Calculated properties

Calculations on a pseudomorphic Rh film on V(100) with RPBE (remark: the same calculation in r2SCAN+rVV10 missed its lab check on wetting; the slab's magnetism may be an artefact) yield a ΔE_f (ML 1) per atom vs. unstrained bulk metal, negative for wetting of -1.24 eV, an energy per atom to add ML 2, referenced to strain-free bulk metal of 0.78 eV, an energy per atom to add ML 3, referenced to strain-free bulk metal of 0.10 eV, a change in surface energy on adding the first monolayer, relative to the bulk metal of -2.17 J m⁻², a per-atom atomization energy of the first adsorbed monolayer, to free atoms and the bare substrate of 6.22 eV and a ΔE_bury per atom (first ML beneath one substrate layer) of 0.52 eV.

Calculations on the Li + Ag system (two neutral atoms in free space) (lowest electronic state found, spin-unrestricted) with scalar-relativistic r2SCAN yield a number of unpaired electrons (n_α − n_β) at r = 0.1 Å of 2, a number of unpaired electrons (n_α − n_β) at r = 0.125 Å of 2, a number of unpaired electrons (n_α − n_β) at r = 0.15 Å of 2, a number of unpaired electrons (n_α − n_β) at r = 0.2 Å of 2, a number of unpaired electrons (n_α − n_β) at r = 0.25 Å of 0.00 and a number of unpaired electrons (n_α − n_β) at r = 0.3 Å of 0.00.

Calculations on a 2-atom Sb cluster on bare TiN(111), ending in Ti (lowest form found, unreacted with the surface) with PBEsol (remark: the same calculation in r2SCAN+rVV10 missed its lab check; the slab's magnetism may be an artefact) yield an average adatom–adatom binding energy per atom of the cluster, isolated-adatom reference (positive = attractive) of 0.03 eV, a dissociation energy for loss of one atom as an isolated adatom of 0.07 eV and a per-atom atomisation energy of the adsorbed cluster into gas-phase atoms, leaving the clean slab of 5.07 eV.

With HSE06, we obtain for Pd_Mo defect in a free-standing 2H-MoS2 monolayer (remark: such values missed their lab check) a (0/-1) thermodynamic transition level above the valence band edge of 1.61 eV, a (0/-1) thermodynamic transition level below the conduction band edge of 0.61 eV, a defect level ε(0/-1) with respect to the vacuum level of -4.77 eV, a (-1/-2) thermodynamic transition level above the valence band edge of 2.63 eV, a (-1/-2) thermodynamic transition level below the conduction band edge of -0.41 eV and a defect level ε(-1/-2) with respect to the vacuum level of -3.75 eV.

Calculations on an In atom (with a share of the trapped electrons; neighbours O at 2.15, 2.22, 2.26, 2.27 and 2.30 Å; nearest metal In at 2.81 Å; 2.7 Å from the defect) at interstitial H (charge -1; as a hydroxyl; nearest metals Zn at 2.3 Å, Ga at 2.5 Å, In at 2.7 Å, In at 2.7 Å and In at 2.7 Å) in amorphous indium gallium zinc oxide with an atomic ratio of In:Ga:Zn = 3:2:1 with r²SCAN (remark: not checked against measurements; a learned potential made the glass; it may ionize in a larger cell; metals trap two of the electrons, and in HSE06 such forms are almost never as stable as charge +1; includes a lasting rearrangement of the glass; without the cell's charged background, about 0.2 eV higher per unit of positive charge; with the core hole its sign may differ) yield an initial-state In 1s core-level shift (CLS) from the mean In binding energy in the defect-free film of 0.07 eV and a defect-induced initial-state shift in the In 1s binding energy of the same atom of 0.10 eV.

Calculations on an O atom (bonded to 2 Ga and 1 Zn at 1.84 to 1.94 Å) in amorphous Ga-Zn mixed oxide with a molar Ga-to-Zn ratio of 5:1 (defect-free, quenched sample 2) with LAK on r2SCAN geometries (remark: such values missed their lab check; a learned potential made the glass) yield a nuclear quadrupole coupling constant C_Q of ¹⁷O of 3.77 MHz.

Calculations on an unsupported (111) film with a thickness of 2.22 nm, made of cubic Ir (Fm-3m, cubic) (10 atomic layers) with RPBE on rescaled r2SCAN geometries yield a density of states at the Fermi level of 1.18 states/(eV atom).

With r2SCAN + harmonic transition-state theory, we obtain for boron interstitial migration in orthorhombic RhSi (Pnma, orthorhombic) (in the fastest direction, along [100], under 1 bar each of B2H6 and H2, as if the solution stayed dilute and no compound formed) (remark: not checked against measurements) a common logarithm of the permeability coefficient in atoms per metre per second at 100 °C of -2.4 and a common logarithm of the permeability coefficient in atoms per metre per second at 400 °C of 11.0.

With r2SCAN+rVV10//PBE0-D3(BJ), we obtain for the gas-phase reaction Si(CH3)3(N(CH3)2) → Si(CH2)(CH3)(N(CH3)2) + CH4 (remark: not checked against measurements) an enthalpy change for the reaction at 298 K of 198.9 kJ/mol.

With r2SCAN+rVV10, we obtain for the reaction O-H* + ZnEt2 → O-ZnEt* + C2H6 (first ligand exchange) on hydroxylated anatase TiO2(001), with 4.7 terminal OH per nm² (1.28 nm² cell) a TS distance between the H and C atoms that become bonded of 1.52 angstrom, a TS distance between the Zn and O atoms that become bonded of 2.89 angstrom, a R(O-H) in the transition-state geometry, bond broken of 1.16 angstrom, a R(Zn-C) in the transition-state geometry, bond broken of 2.06 angstrom and a lower bound on ν_imag at the transition state of 793 cm⁻¹.

Calculations on the etch step (*Si)3SiF + F(g) → (*Si)2SiF2 + *Si• (F• breaking the Si-Si back bond) on mono-H-terminated Si(111), one H per top-layer Si (1.15 nm² cell) with RPBE//r2SCAN+rVV10 (remark: r2SCAN+rVV10 missed its lab check on barriers; a barrierless path may exist; its electronic state is in doubt; semilocal DFT tends to lower or remove radicals' barriers; the etchant has already bound at the start; the saddle covers only part of the step; the saddle may be that of another motion) yield a reverse activation energy from an intermediate of 0.72 eV.

Calculations on an arsenic substitutional on hafnium in ferroelectric orthorhombic HfO2 with HSE06 yield a r_min(As–O), charge state q = +1 of 1.79 angstrom, a displacement of As from the lattice site in charge state +1 of 0.28 angstrom, a r_min(As–O), charge state q = -1 of 1.83 angstrom and a displacement of As from the lattice site in charge state -1 of 0.38 angstrom.